With HSE, we obtain for La4AlSiNO8 (space group P2_1/c, monoclinic) a CBM effective mass of 0.60 m₀.

With rev-vdW-DF2, we obtain for MnN2Se2 (space group P-3m1, trigonal) a DOS within ~0.2 eV of E_F of 0.259 states/eV per atom, a spin polarization P close to the Fermi level of -48.93 % and a maximum local spin moment of 2.720 μ_B.

With MACE-MPA-0 (machine-learned potential), we obtain for ZnWN2 (space group P6_3/mmc, hexagonal) (remark: doubtful: it relaxed to a cell whose proportions differ from the given one's by over 8%) a formation energy of -0.2 eV atom⁻¹.

With rVV10, we obtain for TaCoTe5 (space group Cmcm, orthorhombic) (remark: without LO-TO splitting) a highest phonon wavenumber at q = 0 (without LO–TO splitting) of 226 1/cm.

Calculations on Mn2SbN (space group P-6m2, hexagonal) with BLYP (remark: not the ground state) yield a DOS within ~0.2 eV of E_F of 1.065 states/eV per atom, an average Fermi velocity of 2.490 10⁵ m/s, a spin polarization P close to the Fermi level of -16.54 % and a maximum local spin moment of 3.005 μ_B.

Calculations on NbIrGa5 (space group P4/mmm, tetragonal) (at 10 GPa) with PET-OMat-S (machine-learned potential) yield an average volume per atom of 16 Å³/atom.

Calculations on Pt5Se6Te4 (space group P-3m1) (+0.75% uniaxial strain along [1-100]) with r²SCAN+D3(BJ) yield a mean strain normal to the load axis of -0.357 %.

With TASK, we obtain for HfTaF6 (space group Fm-3m, cubic) (on the lattice of HfVF6) (remark: doubtful: a missing or small moment may come from starting with too little spin, or none) a calculated electronic band gap of 0.0 eV.